DFT results

According to PBEsol, the (001) surface of Hf6Fe5Ni (Immm) (19.8 Å film) has a mean distance to the closest neighbouring atom of 2.631 angstrom, a geometric slab thickness excluding atomic radii of 17.68 angstrom and a smallest interatomic separation of 2.499 angstrom.
According to r²SCAN, the (010) facet of Cr$_5$V (Cmmm) (18.0 Å thin film) has a mean distance to the closest neighbouring atom of 2.434 angstrom, a geometric slab thickness excluding atomic radii of 16.11 angstrom and a smallest interatomic separation of 2.386 angstrom.
According to r²SCAN, the (010) surface of Sc4GaN5 (Immm) (6.7 Å film) has a mean distance to the closest neighbouring atom of 2.181 angstrom, a geometric slab thickness excluding atomic radii of 4.468 angstrom and a smallest interatomic separation of 2.108 angstrom.
According to r²SCAN, the (001) facet of Zn$_4$Ag (I4/mmm) (9.6 Å thin film) has a mean distance to the closest neighbouring atom of 2.674 angstrom, a geometric slab thickness excluding atomic radii of 7.592 angstrom and a smallest interatomic separation of 2.652 angstrom.
According to PBEsol, the (10-10) facet of NiRh$_2$ (P-3m1) (9.1 Å thin film) has a mean distance to the closest neighbouring atom of 2.500 angstrom, a geometric slab thickness excluding atomic radii of 8.216 angstrom and a smallest interatomic separation of 2.342 angstrom.
According to r²SCAN, the (110) facet of IrRu$_2$Sc$_3$ (P4/mmm) (4.5 Å thin film) has a mean distance to the closest neighbouring atom of 2.595 angstrom, a geometric slab thickness excluding atomic radii of 3.426 angstrom and a smallest interatomic separation of 2.515 angstrom.
According to r²SCAN, the (001) facet of AlTa (I4$_1$/amd) (10.7 Å thin film) has a mean distance to the closest neighbouring atom of 2.780 angstrom, a geometric slab thickness excluding atomic radii of 8.614 angstrom and a smallest interatomic separation of 2.779 angstrom.
According to r²SCAN, the (010) facet of Ga$_4$Ag$_2$Sc$_3$ (C2/m) (8.8 Å thin film) has a mean distance to the closest neighbouring atom of 2.679 angstrom, a geometric slab thickness excluding atomic radii of 6.887 angstrom and a smallest interatomic separation of 2.505 angstrom.
At the r²SCAN level, the (101) facet of CuCo$_4$ (I4/m) (8.9 Å thin film) shows a mean distance to the closest neighbouring atom of 2.382 angstrom, a geometric slab thickness excluding atomic radii of 8.062 angstrom and a smallest interatomic separation of 2.347 angstrom.
At the r²SCAN level, the (100) surface of CaCu2Al2 (P4/nmm) (8.3 Å film) shows a mean distance to the closest neighbouring atom of 2.538 angstrom, a geometric slab thickness excluding atomic radii of 7.227 angstrom and a smallest interatomic separation of 2.397 angstrom.
According to HSE06+D3, a sheet of V2O5 (C2/m) (1 layer) has a mean distance to the closest neighbouring atom of 1.679 angstrom, a distance between the outermost atomic planes of 4.237 angstrom, an a-axis lattice constant of 3.564 angstrom and a b lattice parameter of 11.12 angstrom.
At the r²SCAN level, the (11-20) facet of Al$_3$Ag$_4$ (R-3m) (4.3 Å thin film) shows a mean distance to the closest neighbouring atom of 2.700 angstrom, a geometric slab thickness excluding atomic radii of 2.869 angstrom and a smallest interatomic separation of 2.641 angstrom.